{"formula": "Sb₂TeSe₂", "sg": "R3̄m", "case": "neutral tellurium-site vacancy", "xc": "r2SCAN+rVV10", "change of the net moment by a vacancy [μB]": 0.00}